Computed values

InSbSeTe2, free-standing 2D crystal by HSE06 hybrid DFT → computed E_gap 1.14 eV
aluminum thiophosphate [I222, orthorhombic] by PBE+D3(BJ) → computed E_gap 2.28 eV
LiLa4AuO8 [Cmmm], +4.5% uniaxial strain along [001] by r²SCAN+D3(BJ) → computed E_gap 2.01 eV
MgCdZn2O4 [P3m1, trigonal] by HSE06@PBE → computed E_gap 1.93 eV